DFT results

[DFT (r2SCAN)] SnSi3(110) (C2/m, #12), H-terminated 7.7 Å slab: electron affinity = 3.25 eV
[MS2] GaAs(110), 4.1 Å thick film: electron affinity = 3.73 eV; vs measured: electron affinity = 4.07 eV (single crystal, (110) face, photoelectric threshold minus gap)
[DFT (PBEsol)] HfSiC2 (R3m), (11-20) surface, 8.2 Å film: electron affinity = 3.11 eV
[DFT (r2SCAN)] BaBiO2Cl (Cmcm), (100) surface, 5.8 Å film: electron affinity = 3.30 eV
[vdW-DF-C09] NaSnN(11-20) (P6_3mc, #186), 5.0 Å thick film: electron affinity = 1.89 eV
[DFT (PBEsol)] SnGeSTe (R3m), (11-20) surface, 4.1 Å film: electron affinity = 3.85 eV
[DFT (r2SCAN)] AlN(110) (F-43m, #216), 10.8 Å thick film: electron affinity = 2.71 eV; vs measured: AlN (phase not stated): electron affinity = 1.9 eV (clean surface, approximate)
[hybrid DFT (HSE06)] MoSTe, nanosheet (remark: doubtful): electron affinity = 4.61 eV
[DFT (PBEsol)] BN, nanosheet: electron affinity = 1.46 eV
[PBEsol+D3] diamond cubic Sn(111), H-terminated 7.5 Å slab: electron affinity = 4.19 eV
[HSE06@PBE] SnGeBi4Te8 (C2/m, #12), nanosheet, 2L: electron affinity = 4.16 eV
[LAK] MgCd2SeTe2(010) (Cm, #8), 4.5 Å thick film: electron affinity = 3.26 eV
[DFT (PBE)] monoclinic GaAlO3 (C2/m), (001) surface, 22.2 Å film: electron affinity = 4.68 eV
[DFT (PBEsol)] zinc-blende SiGe (F-43m), (110) surface, 7.9 Å film, hydrogen-capped: electron affinity = 3.39 eV
[DFT (PBE)] MgSn2O3 (P21/m), (010) surface, 6.0 Å film: electron affinity = 3.09 eV
[PBE+D3(BJ)] alpha-PtO2 (P6_3mc, #186), nanosheet, 2L: electron affinity = 5.43 eV
[RPBE] Al3As2Bi(100) (I-4m2, #119), 4.2 Å thick film: electron affinity = 3.23 eV
[PBE0@PBE] Hf2SSe3 (Pm, #6), nanosheet, 2L: electron affinity = 4.40 eV
[DFT (r2SCAN)] Sb2S3, nanosheet: electron affinity = 4.02 eV
[PBE0@PBE] Pb5SnO6 (Pm, #6), nanosheet, thickness 1 layer (remark: doubtful): electron affinity = 1.37 eV
[BLYP] HfZrO4(100) (Pmmn, #59), 3.5 Å thick film: electron affinity = 1.97 eV
[DFT (PBEsol)] Ba2SnO4(001) (I4/mmm, #139), 20.2 Å thick film: electron affinity = 1.45 eV
[HSE06+D3(BJ)] MgSnO2(010) (P2_1/m, #11), 7.0 Å thick film: electron affinity = 2.49 eV
[PBE0] InGaAsBi(11-20) (R3m, #160), 13.2 Å thick film: electron affinity = 3.67 eV